Calculated properties

When rhombohedral MgSnAsSb (space group R3m, No. 160) is calculated with HISS+SOC, the calculated direct band gap is 0.699 eV.